Q: What does r2SCAN+rVV10 give for the reaction MoO2Br* + H2 → MoHO2* + HBr on TiN(111) with the next layer's N sites all occupied by O, H on one in three O, and the product of MoO2Br2 reacting at O-H* to give O-MoO2Br* and HBr (lateral cell area: 0.93 nm²) (remark: a structure isn't fully relaxed)?
A: The length of the new Mo-H bond in the product is 1.71 Å.